{"compound": "a-Al₂O₃ with 7.2 F/nm²", "system": "(dimethylamino)trimethylsilane adsorbed, 10 Pa gas pressure, 1.11 nm² cell", "method": "transition-state theory on ωB97M-V//r2SCAN+rVV10", "remark": "not checked against measurements; one patch of a glass that a learned potential made; the slab has a lower form", "log₁₀ of the equilibrium fractional surface coverage of the undissociated molecule at 250 °C, reactions excluded": 0.0}
{"compound": "OH-covered Cu₂O(100) (5.6 bridging OH per nm²), a model for native Cu oxide", "system": "bis(ethylcyclopentadienyl)ruthenium adsorbed on a full inhibitor layer of bis(dimethylamino)dimethylsilane (bound by SiMe2(NMe2)2 + H* → SiC4H12N* + C2H7N; 1.4 per nm²), less one molecule per cell,, 10 Pa gas pressure, 1.43 nm² cell", "method": "transition-state theory on r2SCAN+rVV10", "remark": "not checked against measurements; with estimated vibrations", "log₁₀ of the equilibrium fractional surface coverage of the undissociated molecule at 250 °C, reactions excluded": -2.9}
{"compound": "model SiOCH: methylated a-SiO₂, 2.8 Si-CH₃ nm⁻², 1.4 OH nm⁻²", "system": "(1,3-cyclohexadiene)(p-cymene)ruthenium adsorbed on a full inhibitor layer of (dimethylamino)trimethylsilane (bound by SiMe3(NMe2) + H* → SiC3H9* + C2H7N; 0.7 per nm²), 10 Pa gas pressure, 1.45 nm² cell", "method": "transition-state theory on HSE06-D3(BJ)//r2SCAN+rVV10", "remark": "not checked against measurements; one patch of a glass that a learned potential made; the slab may have a lower form; with estimated vibrations", "log₁₀ of the equilibrium fractional surface coverage of the undissociated molecule at 250 °C, reactions excluded": -7.3}
{"compound": "pristine Ru(0001)", "system": "tetrakis(dimethylamido)hafnium adsorbed on a full inhibitor layer of bis(dimethylamino)dimethylsilane (bound by SiMe2(NMe2)2 → SiC6H17N2* + ½ H2; 1.9 per nm²), 10 Pa gas pressure, 1.57 nm² cell", "method": "transition-state theory on r2SCAN+rVV10", "remark": "not checked against measurements; with estimated vibrations", "log₁₀ of the equilibrium fractional surface coverage of the undissociated molecule at 250 °C, reactions excluded": -9.0}
{"compound": "monoclinic ZrO₂(1̄11), hydroxylated (4.5 bridging OH per nm²)", "system": "H2 adsorbed on a full inhibitor layer of butanethiol (bound by BuSH + OH* → C4H9S* + H2O; 3.0 per nm²), 10 Pa gas pressure, 1.33 nm² cell", "method": "transition-state theory on rev-vdW-DF2//r2SCAN+rVV10", "remark": "r2SCAN+rVV10 missed its lab check on layers' densities and losses; the reference surface relaxed to a lower form", "log₁₀ of the equilibrium fractional surface coverage of the undissociated molecule at 250 °C, reactions excluded": -9.7}
{"compound": "pristine W(110)", "system": "HfCl4 adsorbed on a full inhibitor layer of trichloro(propyl)silane (bound by Si(nPr)Cl3 → SiC3H7* + 3 Cl*; 1.3 per nm²), less one molecule per cell,, 10 Pa gas pressure, 1.48 nm² cell", "method": "transition-state theory on rev-vdW-DF2//r2SCAN+rVV10", "remark": "not checked against measurements; with estimated vibrations", "log₁₀ of the equilibrium fractional surface coverage of the undissociated molecule at 250 °C, reactions excluded": 0.0}
{"compound": "bare Cu(111)", "system": "tetrakis(ethylmethylamido)hafnium adsorbed on a full inhibitor layer of acetylacetone (enol) (bound by Hacac → C5H7O2* + ½ H2; 2.7 per nm²), less one molecule per cell,, 1.48 nm² cell, gas at 10 Pa", "method": "transition-state theory on rev-vdW-DF2//r2SCAN+rVV10", "remark": "not checked against measurements; with estimated vibrations", "log₁₀ of the equilibrium fractional surface coverage of the undissociated molecule at 250 °C, reactions excluded": -8.1}
{"compound": "a-MoO₃ with 4.1 OH/nm² (Mo native oxide model)", "system": "MoF6 adsorbed, 10 Pa gas pressure, 1.46 nm² cell", "method": "transition-state theory on rev-vdW-DF2//r2SCAN+rVV10", "remark": "not checked against measurements; one patch of a glass that a learned potential made", "log₁₀ of the equilibrium fractional surface coverage of the undissociated molecule at 250 °C, reactions excluded": -12.6}
{"compound": "pristine Mo(110)", "system": "trimethoxy(phenyl)silane adsorbed, 10 Pa gas pressure, 1.12 nm² cell", "method": "transition-state theory on rev-vdW-DF2//r2SCAN+rVV10", "remark": "this method missed its lab check on desorption; crowded by its periodic images", "log₁₀ of the equilibrium fractional surface coverage of the undissociated molecule at 250 °C, reactions excluded": 0.0}
{"compound": "bare TiN(100) surface", "system": "bis(ethylbenzene)molybdenum adsorbed on a full inhibitor layer of aniline (bound by aniline → C6H6N* + ½ H2; 4.5 per nm²), 10 Pa gas pressure, 1.78 nm² cell", "method": "transition-state theory on rev-vdW-DF2//r2SCAN+rVV10", "remark": "not checked against measurements; a structure isn't fully relaxed; with estimated vibrations", "log₁₀ of the equilibrium fractional surface coverage of the undissociated molecule at 250 °C, reactions excluded": -9.3}
{"compound": "p(2×2) asymmetric-dimer structure of clean Ge(100)", "system": "BCl3 adsorbed, 10 Pa gas pressure, 1.28 nm² cell", "method": "transition-state theory on HSE06-D3(BJ)//r2SCAN+rVV10", "remark": "not checked against measurements; the adsorbed molecule has a nearly broken bond", "log₁₀ of the equilibrium fractional surface coverage of the undissociated molecule at 250 °C, reactions excluded": -2.1}
{"compound": "a-Si₃N₄ with 4.3 NH₂/nm² and 4.3 NH/nm²", "system": "butanal adsorbed, 10 Pa gas pressure, 1.16 nm² cell", "method": "transition-state theory on rev-vdW-DF2//r2SCAN+rVV10", "remark": "not checked against measurements; one patch of a glass that a learned potential made; the slab has a lower form", "log₁₀ of the equilibrium fractional surface coverage of the undissociated molecule at 250 °C, reactions excluded": -7.6}
{"compound": "non-crystalline InGaZnO₄ with 6.9 surface OH groups per square nanometer", "system": "tetrakis(dimethylamido)hafnium adsorbed on a full inhibitor layer of (dimethylamino)trimethylsilane (bound by SiMe3(NMe2) + H* → SiC3H9* + C2H7N; 3.4 per nm²), less one molecule per cell,, 10 Pa gas pressure, 1.16 nm² cell", "method": "transition-state theory on r2SCAN+rVV10", "remark": "not checked against measurements; one patch of a glass that a learned potential made; the slab has a lower form; with estimated vibrations", "log₁₀ of the equilibrium fractional surface coverage of the undissociated molecule at 250 °C, reactions excluded": -8.4}
{"compound": "non-crystalline HfO₂ with 6.7 surface OH groups per square nanometer", "system": "tetrakis(tert-butoxo)hafnium adsorbed on a full inhibitor layer of acetic acid (bound by AcOH + OH* → C2H3O2* + H2O; 6.7 per nm²), 10 Pa gas pressure, 1.19 nm² cell", "method": "transition-state theory on HSE06-D3(BJ)//r2SCAN+rVV10", "remark": "not checked against measurements; crowded by its periodic images; one patch of a glass that a learned potential made; with estimated vibrations", "log₁₀ of the equilibrium fractional surface coverage of the undissociated molecule at 250 °C, reactions excluded": -9.0}
{"compound": "bare TiSi₂(001) in the C54 phase", "system": "acetylacetone (enol) adsorbed, 10 Pa gas pressure, 1.57 nm² cell", "method": "transition-state theory on optB88-vdW//r2SCAN+rVV10", "remark": "not checked against measurements; the slab has a lower form", "log₁₀ of the equilibrium fractional surface coverage of the undissociated molecule at 250 °C, reactions excluded": 0.0}
{"compound": "amorphous Si₂N₂O functionalized with NH₂ at 1.7/nm², OH at 3.4/nm² and NH at 3.4/nm²", "system": "tetrakis(ethylmethylamido)hafnium adsorbed, 10 Pa gas pressure, 1.18 nm² cell", "method": "transition-state theory on rev-vdW-DF2//r2SCAN+rVV10", "remark": "not checked against measurements; crowded by its periodic images; one patch of a glass that a learned potential made; the slab has a lower form", "log₁₀ of the equilibrium fractional surface coverage of the undissociated molecule at 250 °C, reactions excluded": -8.4}
{"compound": "Si(100)-2×1 fully covered by H–Si–Si–OH dimers with the same orientation along the row", "system": "bis(ethylcyclopentadienyl)ruthenium adsorbed on a full inhibitor layer of (dimethylamino)trimethylsilane (bound by SiMe3(NMe2) + H* → SiC3H9* + C2H7N; 3.4 per nm²), less one molecule per cell,, 10 Pa gas pressure, 1.18 nm² cell", "method": "transition-state theory on r2SCAN+rVV10", "remark": "not checked against measurements; with estimated vibrations", "log₁₀ of the equilibrium fractional surface coverage of the undissociated molecule at 250 °C, reactions excluded": -6.2}
{"compound": "pristine Co(0001)", "system": "bis(ethylcyclopentadienyl)ruthenium adsorbed on a full inhibitor layer of acetylacetone (enol) (bound by Hacac → C5H7O2* + ½ H2; 2.7 per nm²), 10 Pa gas pressure, 1.47 nm² cell", "method": "transition-state theory on r2SCAN+rVV10", "remark": "not checked against measurements; with estimated vibrations", "log₁₀ of the equilibrium fractional surface coverage of the undissociated molecule at 250 °C, reactions excluded": -7.7}